PBE+D3(BJ) gives HfTiCl₈ (space group #3) (remark: doubtful) an electron band mass of 4.78 mₑ.

optB88-vdW predicts that Mg₃HgZn₄S₈ (space group #160) has an electron band mass of 0.17 mₑ.

DFT-PBEsol gives InGaScAlO₆ (space group #8) an electron band mass of 0.34 mₑ.

rev-vdW-DF2 gives Y₆Sc₄InGaN₁₂ (space group #12) an electron band mass of 0.26 mₑ.

DFT (LDA) predicts that a 2D slab of 3R-molybdenum diselenide (space group #160) (3 monolayers) has an electron band mass of 0.65 mₑ.

DFT (LDA) predicts that In2AlGa2As5 (space group P1) has an electron band mass of 0.03 mₑ.

PBE+rVV10L gives ZrSiC₂ (space group #160) an electron band mass of 0.49 mₑ.

PBEsol+D3(BJ) gives Mg2HgZn2Te5 (space group R3m) an electron band mass of 0.09 mₑ.